DFT results

ωB97M-V//PBE0-D3(BJ) predicts that the gas-phase reaction Y(dmp)3 → Y(dmp)2 + dmp (dmp: 3-dimethylaminopropyl) (remark: not checked against measurements; the functionals disagree widely) has a reaction enthalpy for bond cleavage at 298 K of 360.7 kJ/mol, a ΔG_rxn at 298 K and 1 bar of 291 kJ/mol, a ΔG_rxn at 500 K and 1 bar of 243 kJ/mol and a ΔG_rxn at 700 K and 1 bar of 196 kJ/mol.

ωB97M-V//ωB97X-D3(BJ) gives the gas-phase dissociation NiCl2(NCMe)⁺ → NiCl(NCMe) + Cl⁺ (NCMe: acetonitrile) (remark: not checked against measurements; the double hybrid and the other functionals disagree; spin-contaminated) an E_diss at 0 K of 6.48 eV.

B3LYP-D4/C-PCM predicts that the intermediate in the aqueous oxidation of the Si-H bond of Si(GeH3)(OH)2-H (a cluster model of SiGe) by HO2⁻ (3 further explicit waters, etchant at 1 mol/L, multistep oxidation; at this point: adduct) has a Si–H distance to the leaving group of 1.489 Å.

PBE0-D3(BJ) gives gaseous TiCp2(NMe2)2 a shortest Ti-C bond in the coordination sphere of the central atom of 2.416 Å, a longest Ti–C distance from central atom to ligand of 2.487 Å, a central-atom-to-ligand Ti-N distance of 1.966 Å, an intrinsic atomic orbital (IAO) charge of the central Ti atom of 1.27 e and an atoms-in-molecules (AIM) charge of the central Ti atom of 1.96 e.

HSE06 on r²SCAN geometries gives the embedded four-layer slab with hexagonal stacking on (111) in ZnTe (No. 216) (upper and lower faces combined) a −eΔφ across the fault, going toward the cation face (φ = electrostatic potential) of -0.028 eV.

HSE06 predicts that a missing O atom near the interface of Al2O3 on In0.5Ga0.5As(001) terminated by cations (0.8 Å into the amorphous Al2O3 from interface 2, the lower cation-terminated (001) face of In0.5Ga0.5As against Al2O3, at a site bonded to 1 Al + 1 Ga + 1 In) (remark: one site in one model; includes a wider rearrangement of the stack; a lower structure may be missing; this method missed its lab check; includes rebonding) has a ΔQ between the relaxed geometries of charge states +2 and 0 of 14.6 amu^½ Å.

PBEsol on HSE06 geometries gives C on Al's site next to a vacancy of Al in alpha-Al2O3 (R-3c) (charge -1, spin 1/2, about C1 symmetry, nucleus: O with 3 Al at 1.77 to 1.86 Å, 3.14 Å from the atom with the most spin) an isotropic part of the ¹⁷O hyperfine tensor of -5.59 MHz, an anisotropic ¹⁷O hyperfine coupling constant b (A∥ = a + 2b) of -10.7 MHz, a C_Q(¹⁷O) of 1.51 MHz and a Voronoi atomic spin population ρ of 0.070 electrons.

transition-state theory on HSE06-D3(BJ)//r²SCAN+rVV10 gives the ligand transfer F* + AlCl(CH3)2 → CH3* + AlFCl(CH3), which hands CH3 to a top Hf atom (originally bonded to 5 F and 3 O) on F-terminated m-HfO2(-111) (18.3 F nm⁻²) (cell area 1.31 nm²) (remark: r2SCAN+rVV10 missed its lab check on barriers; a higher saddle may lie on the way; other bonds change too; the barrier may be largely the molecule's release from another site; the products lie above the transition state; the starting site has a lower form; the surface is metastable, as it has a lower form) a log10 of the reaction rate per free site (s⁻¹) from the gas at 1 Torr and 350 °C of 2.5, a log10 k_ads→TS (s⁻¹) at 150 °C, adsorbed state as reactant of -0.8, a log10 k_ads→TS (s⁻¹) at 250 °C, adsorbed state as reactant of 1.7 and a log10 k_ads→TS (s⁻¹) at 350 °C, adsorbed state as reactant of 3.4.

transition-state theory on optB88-vdW//r²SCAN+rVV10 gives the reaction [CH3O3S]* + HfCl4 → Cl* + [CH3O3S]HfCl3 at a full inhibitor layer of methanesulfonic acid (bound by MeSO3H + NH2* → CH3SO3* + NH3; 3.4 per nm²) on amorphous Si3N4 with 4.3 NH2 and 4.3 NH per 100 Å² of surface (1.16 nm² periodic slab, gas held at 10 Pa) (remark: not checked against measurements; its edge-sharing tetrahedra may be unusually reactive; one patch of a glass that a learned potential made; the slab has a lower form; with estimated vibrations) an Arrhenius-form activation energy for release of the gaseous product from the surface at 250 °C of 1.13 eV and a log10 of the desorption rate constant of the gaseous product in s⁻¹ at 250 °C of 8.5.

LDA predicts that Hf0.5Zr0.5O2 in the polar orthorhombic Pca2_1 phase (coherently strained (011) film, -2% biaxial, disorder represented by one Hf16Zr16O64 quasirandom cell, single ferroelectric domain, 1-axis long, 3-axis parallel to the fluorite-referenced polarization) (remark: not checked against measurements) has a piezoelectric coefficient e33 of -1.79 C m⁻², a piezoelectric coefficient e31 of -0.80 C m⁻², a piezoelectric coefficient e32 of -1.39 C m⁻², a piezoelectric coefficient e15 of -0.01 C m⁻² and a piezoelectric coefficient e24 of 0.90 C m⁻².

ωB97M-V//ωB97X-D3(BJ) gives gaseous WCp(CO)(NO)⁺ (cation of: carbonyl(cyclopentadienyl)(nitrosyl)tungsten) a lowest-energy spin multiplicity of 2.

HSE06 on r²SCAN geometries gives an O atom (bonded to 4 In; 3.12 Å from the defect) at interstitial H (charge -1; as a hydroxyl; nearest metals In at 2.5 Å, Zn at 2.6 Å, In at 2.7 Å, In at 2.9 Å and In at 2.9 Å) in amorphous In-Zn-O with In:Zn = 2:1 (remark: such values missed their lab check; a learned potential made the glass; it may ionize in a larger cell; metals trap two of the electrons, and in HSE06 such forms are almost never as stable as charge +1; includes a lasting rearrangement of the glass) a ¹⁷O QCC (C_Q) of 2.54 MHz.